At the DFT (LDA) level, a Ca_Tl center (4-fold site) in ZrTl4S4 in C2/m (1/12 substitution) shows a theoretical largest eigenvalue gap in the neighborhood of the Fermi level of 1.170 eV and a theoretical electronic gap between occupied and empty levels of 0.000 eV.
According to BLYP, the ScYLa2 (11-20) surface in R3m (5.3 Å slab) has a density of states within about 0.2 eV of the Fermi energy of 2.042 states/eV per atom.
At the MACE-MPA-0 (machine-learned potential) level, a V_Cd^0 center (site 3 of 5) in ZnCd5Se5Te in Pmm2 (24 atoms per supercell, pure elements as reference) shows an E_form of 2.19 eV.
According to DFT (r2SCAN), W substituting for Lu (site 2 of 2) in Lu2SiO5 in P21/c (1 in 8) (remark: doubtful: two programs disagree under PBEsol) has a largest local magnetic moment (spin contribution) of 1.687 μ_B.